DFT results

Q: What does DFT (r2SCAN) give for Ti_Hf in orthorhombic HfZrO4 (hafnium zirconate) in Cmmm, orthorhombic?
A: The minimum Ti–O interatomic distance in charge state -2 is 2.12 angstrom and the Δr(Ti) from the lattice site, q = -2 is 0.00 angstrom.

Q: What does scalar-relativistic Hartree-Fock give for the Ga + Ge system (two neutral atoms in free space) (lowest potential curve found, separated-atom asymptote set to zero) (remark: not checked against measurements)?
A: The V(r = 0.25 Å) is 10113.1 eV, the V(r = 0.3 Å) is 6678.0 eV, the V(r = 0.35 Å) is 4405.3 eV, the V(r = 0.4 Å) is 3006.2 eV, the V(r = 0.45 Å) is 2140.3 eV and the V(r = 0.5 Å) is 1572.6 eV.

Q: What does B2GP-PLYP-D3(BJ)//ωB97X-D3(BJ) give for the gas-phase dissociative electron attachment e⁻ + Ir(NMe2)2 → Ir(NMe2)⁻ + NMe2 (remark: not checked against measurements; spin-contaminated)?
A: The thermochemical threshold at 0 K is 2.78 eV.

Task: estimate the rev-vdW-DF2//r2SCAN+rVV10 result for the reaction Hf* + Hhfac(g) → Hf(hfac)* + H* (on O) at a top Hf atom (originally bonded to 5 O) on bare amorphous HfO2 (1.19 nm² cell) (remark: not checked against measurements; one patch of a glass that a learned potential made).
Answer: reaction energy of the ligand uptake step -2.92 eV

Task: estimate the DFT (r2SCAN) result for an O atom (bonded to 1 In, 1 Ga and 2 Zn; 3.48 Å from the defect) at interstitial H (charge +1; as a hydroxyl; nearest metals Ga at 2.5 Å, Ga at 2.6 Å, Zn at 2.6 Å, In at 2.7 Å and Ga at 2.9 Å) in low-density non-crystalline InGaZnO4 (mass density 5.24 g/cm³) (remark: such values missed their lab check; a learned potential made the glass; the sign means little, as η is near 1).
Answer: oxygen-17 quadrupolar coupling C_Q 3.21 MHz and EFG asymmetry parameter η 0.90

Q: What does transition-state theory on HSE06-D3(BJ)//r2SCAN+rVV10 give for (1,3-cyclohexadiene)(p-cymene)ruthenium adsorbed on Si(100)-(2×1), with one H on each dimer atom (1.18 nm² cell, gas at 10 Pa) (remark: not checked against measurements; crowded by its periodic images)?
A: The common logarithm of the fraction of sites occupied by the intact molecule at equilibrium at 250 °C, disregarding reactions is -6.2.

Q: What does transition-state theory on r2SCAN+rVV10 give for the reaction La-O + H2O → La-OH + H-O of one molecule with one La-O bond in amorphous La2Si2O7 (at one 2.43 Å bond picked as typical, with the attacked La bonded to 8 O, and the leaving O to 1 Si and 2 La at angles of 108° and 157° to the bond) (remark: not checked against measurements; a learned potential made the glass; other bonds change too; may be several orders of magnitude too high; the search is unsure in glasses with a metal; rough, as the saddle's unstable mode wasn't resolved; no tunnelling or back reaction)?
A: The decadic logarithm of the rate coefficient in s⁻¹ for a molecule in the site neighbouring the bond at 25 °C is 10.4 and the log10 of the rate in s⁻¹, normalized per bond, at the equilibrium gas loading for 1 bar and 25 °C is 1.5.

Task: estimate the RPBE ΔSCF on r2SCAN+rVV10 geometries result for a C atom (bonded to H, 2 C and Ru; one of 4 alike) of intact adsorbed tricarbonyl(1,3-cyclohexadiene)ruthenium on clean RuAl(110) (surface coverage 1.00 nm⁻²) (remark: not checked against measurements).
Answer: core-level C 1s binding-energy shift (relative to C bonded to H, 2 C and Ru in gaseous Ru(chd)(CO)3, 1.43, 1.51 and 2.22 Å from its heavy neighbours, after adding the adsorbate-free surface's work function) -1.63 eV